Simulation summary

ωB97M-V//ωB97X-D3(BJ) predicts that gaseous WH3Cp (remark: a ground state's spin is unsure; strong spin-orbit coupling is left out) has an ES − ET of 0.4 kJ/mol.
r²SCAN-D4//ωB97X-D3(BJ) gives gaseous Ru(SiH3)Cl3 (remark: a species has a lower, rearranged form) an ES − ET of 7.6 kJ/mol.
PBE0-D3(BJ)//ωB97X-D3(BJ) predicts that gaseous RhCl2I has an ES − ET of 18.6 kJ/mol.
PBE0-D3(BJ) predicts that gaseous Ru(acac)2 (acac: acetylacetonato) has a ΔES–T (E_singlet − E_triplet) of 67.1 kJ/mol.
PBE0-D3(BJ) predicts that gaseous Pd(iPrCp)2 (remark: a ground state's spin is unsure) has a ΔES–T (E_singlet − E_triplet) of 0.3 kJ/mol.
ωB97M-V//ωB97X-D3(BJ) predicts that gaseous Co(CH3O)(CO)2 (remark: the singlet is spin-contaminated, so the true gap may be twice this) has an ES − ET of 37.9 kJ/mol.
PBE0-D3(BJ)//ωB97X-D3(BJ) predicts that gaseous W(NH2O)(OH)Cl2 (remark: the singlet is spin-contaminated, so the true gap may be twice this; strong spin-orbit coupling is left out) has an ES − ET of 31.3 kJ/mol.
PW6B95-D3(BJ)//ωB97X-D3(BJ) predicts that gaseous Mo(OHCH2O)(OH)I2 (remark: the singlet is spin-contaminated, so the true gap may be twice this) has an ES − ET of 34.6 kJ/mol.